With rev-vdW-DF2, we obtain for a Nb_Ir center in Ir (iridium) (I4/mmm) (1/36 substitution) (remark: doubtful: it includes the strain energy of another functional's geometry) a substitution energy E_sub of -2.14 eV.